DFT results

Crystal & Space group & Case & Functional & Remark & Result \\
\hline
GaN in the flat-layer P6_3/mmc-type hexagonal structure (planarity imposed), 8.33% of cation sites occupied by Gd & - & epitaxial constraint: wurtzite-phase (0001), biaxial strain +3%, single quasirandom configuration, Ga$_{44}$Gd$_{4}$N$_{48}$ & r2SCAN+rVV10 & not checked against measurements & lattice constant a 3.332 Å; lattice constant c 4.817 Å \\
HfO$_{2}$:Zr in the polar orthorhombic phase at 50% cation substitution, the dopants filling adjacent (100) cation planes in turn & - & unstressed Hf$_{16}$Zr$_{16}$O$_{64}$ supercell, single-domain, long axis labelled 1, positive 3 along the polarization relative to the fluorite parent phase & r2SCAN+rVV10 & - & clamped-ion piezoelectric constant e33 0.64 C/m²; internal-strain part of the piezoelectric constant e33 -2.18 C/m²; clamped-ion elastic constant C33 438 GPa \\
gaseous WF5(NHtBu) & - & name: (tert-butylamido)pentafluorotungsten & ωB97X-D3(BJ) & - & largest F-W-N angle 176 degrees \\
skutterudite SrRu$_{4}$Sb$_{12}$ & - & at the r2SCAN equilibrium geometry & r2SCAN + Boltzmann transport with a constant relaxation time & this method missed its lab check on Hall coefficients for a constant mean free path; may not be converged & ordinary weak-field Hall coefficient at 295 K (negative if electron-like) 1.16 ×10⁻¹⁰ m³/C \\
β-phase Ga$_{2}$O$_{3}$ (C2/m) at a doping level of 1.6×10²¹ cm⁻³ (Nb substituting for 4.17% of the Ga atoms) & - & periodically repeated neutral dopants, site with 6 O neighbors and point symmetry m, r2SCAN lattice constants of the pristine host, no SOC & LAK on r2SCAN geometries & not checked against measurements; dopant states pin the Fermi level, so the carrier count is an estimate & Fermi level above the conduction band edge (undoped host with as many electrons in rigid bands) 0.628 eV; density of states at the Fermi level (undoped host with as many electrons in rigid bands) 1.1e+21 per eV per cm³ \\
adsorbed C$_{2}$H$_{5}$ on the aluminum-terminated (001) surface of θ-phase CuAl$_{2}$ precovered by 10.9 nitrogen atoms per square nanometer & - & surface cell area 1.46 nm² & RPBE//rev-vdW-DF2 & the same calculation in rev-vdW-DF2 missed its lab check on clean surfaces; the surface itself rearranges; may include a further rebuilding of the surface & formation energy (against CH4(g) and H2(g)) 1.70 eV; change in adsorption energy from the clean surface (positive if weaker) 0.34 eV \\
monolayer of MoS2 & - & one impact of a neutral 15 eV Ar atom, incident along the normal, aimed at a point 0.1 Å from the middle of the widest gap between the top atoms, on a line that passes 1.73 Å from S at the top and 1.87 Å from S at the top, slab at 0 K, depths below the host's highest atom, negative above it & r2SCAN molecular dynamics & one trajectory, not a mean & gain in potential energy (at 1.3 fs) -0.02 eV; gain in potential energy (at 8.9 fs) 0.14 eV; gain in potential energy (at 16.7 fs) 1.13 eV; gain in potential energy (at 25 fs) 4.43 eV; gain in potential energy (at 33.2 fs) 8.49 eV; gain in potential energy (at 39 fs) 10.12 eV \\
Ge–O bond cleavage in Ge(OH)$_{3}$-OSiH$_{3}$ (a cluster model of SiGe oxide) by HF in aqueous solution & - & 3 additional explicit water molecules, 1 M etchant, associative mechanism & ωB97M-V/SMD//B3LYP-D4 & this method missed its lab check & gas-phase electronic part of the Gibbs energy barrier at 25 °C -42.3 kJ/mol; continuum solvation part of the Gibbs energy barrier at 25 °C 12.9 kJ/mol; zero-point part of the Gibbs energy barrier at 25 °C 6.6 kJ/mol; thermal enthalpy part of the Gibbs energy barrier at 25 °C -3.3 kJ/mol; entropic (-TΔS) part of the Gibbs energy barrier at 25 °C 60.7 kJ/mol \\
Li$_{2}$Ca$_{2}$Ta$_{3}$O$_{10}$ & I4/mmm & at the r2SCAN equilibrium geometry & r2SCAN with spin–orbit coupling + Boltzmann transport with a constant mean free path & the same calculation in r2SCAN missed its lab check; so anisotropic that a polycrystal's value can lie far from the mean; numerically unsure, as it hardly conducts in one direction & apparent carrier density from the size of the mean Hall coefficient at 295 K 0.294 ×10²² cm⁻³ \\
oxygen atom occupying an interstitial hole at the Σ3 (111)[1$\bar{1}$0] symmetric tilt CSL boundary in CsCl-structure RhAl & - & solute coverage of one atom per 0.61 nm² & DFT (r2SCAN) & not checked against measurements & segregation energy from an interstitial site in bulk RhAl (negative if bound) (most stable site) -1.27 eV \\
a-InGaZnO$_{4}$ cooled at a rate of 270 × 10¹² K/s & - & In atom (bonded to 6 O; 3.79 Å from the defect) at an O vacancy (charge +2; the missing O was bonded to 1 In and 3 Zn; nearest metals Zn at 1.9 Å, Zn at 2.1 Å, In at 2.6 Å, Zn at 2.9 Å and Ga at 3.3 Å) & HSE06 on r2SCAN geometries & such values missed their lab check, which had only other elements; a learned potential made the glass; includes a lasting rearrangement of the glass; the sign means little, as η is near 1 & quadrupole coupling C_Q of ¹¹⁵In 216 MHz \\
GaN & - & W at an interstitial site, net magnetization 2 μB (q = +2), 1 μB (q = +1), metastable geometry for q = +2 & DFT (r2SCAN) & - & mass-weighted displacement ΔQ between the charge states (+2/+1) 8.03 amu^½ Å; largest displacement of an atom between the charge states (+2/+1) 0.45 Å \\
thermal ALD of molybdenum films on Mo(321) from MoCl$_{4}$, with Si$_{2}$H$_{6}$ as the second reactant & - & doses: 10 Pa for 2 s then 100 Pa for 10 s, with 5 s purges & a mean-field microkinetic model on rev-vdW-DF2 (worse than guessing on published processes) & this model missed its lab check; every site acts as a step edge in the model; some by-products' volatility is assumed; by-products leave only because the model's crowding weakens their binding; self-limited growth & net Mo growth per cycle (300 °C) 7.4 atoms/nm²; net Mo growth per cycle (400 °C) 7.8 atoms/nm² \\
LaGa2 & P6/mmm & r2SCAN structure & r2SCAN + Boltzmann transport with a constant mean free path & this method missed its lab check; the lattice has imaginary phonons at 295 K in one or more functionals; a component's sign depends on the scattering that is assumed; the bands' parts of the mean Hall coefficient nearly cancel, so unequal scattering could change even its sign & ordinary weak-field Hall coefficient at 295 K (negative if electron-like) (field along a) 1.16 ×10⁻¹⁰ m³/C; ordinary weak-field Hall coefficient at 295 K (negative if electron-like) (field along c) -1.16 ×10⁻¹⁰ m³/C; ordinary weak-field Hall coefficient at 295 K (negative if electron-like) (averaged over directions) 0.386 ×10⁻¹⁰ m³/C \\
rutile TiO2 & P42/mnm & Cu on Ti's site, charge +2, spin 5/2, about C1 symmetry, nucleus: Cu with 6 O at 1.95 to 1.97 Å, part of the defect and with the most spin & DD-PBE0 on HSE06 geometries & transition-metal guests' couplings missed their lab check; a lower, rearranged state exists; much of the isotropic part may be the PAW potential's error; the orbital term is left out, and may be large & isotropic ⁶³Cu hyperfine coupling a -125 MHz \\
surface reaction CH$_{2}$C* → CHC* + H* on the Ni-terminated δ-Ni$_{2}$Si(100) surface (axes b < a < c) & - & - & RPBE//rev-vdW-DF2 & not checked against measurements & reaction energy (each species adsorbed separately) 0.57 eV \\